MoPd3Si2 (space group P4/mmm); SevenNet-l3i5 (machine-learned potential); average volume per atom 14.5 A^3/atom
AgCo4NiGa2 (space group R-3m); DFT (PBEsol); average volume per atom 11.8 A^3/atom